DFT results

formula	case	method	remark	result
interstitial N atom in the vicinity of the a-Al2O3/a-InGaZn4O7 interface	depth 1.7 Å in amorphous InGaZn4O7 measured from interface 1, bonds to 1 Al and 2 O in the +3 charge state and to 1 O and 3 Zn in the -1 state	r2SCAN meta-GGA	one site in one model; a metastable level in HSE06; the glass itself may hold the carrier; its depth differs with its charge; the same calculation in HSE06 missed its lab check	thermodynamic transition level ε(+1/0) relative to the valence band maximum of amorphous InGaZn4O7 1.24 eV
In substituting for Hf near the a-HfO2/a-InGaZn4O7 interface	distance to interface 2 = 2.0 Å, in a-HfO2, O coordination number 8	HSE06 hybrid DFT	one site in one model; includes a wider rearrangement of the stack; not converged with the cell's size; this method missed its lab check	thermodynamic transition level ε(0/-1) relative to the valence band maximum of amorphous InGaZn4O7 1.36 eV; trap level (0/-1) below EC of a-InGaZn4O7 1.11 eV; thermodynamic transition level ε(0/-1) relative to the valence band maximum of amorphous HfO2 1.32 eV; trap level (0/-1) below EC of a-HfO2 4.23 eV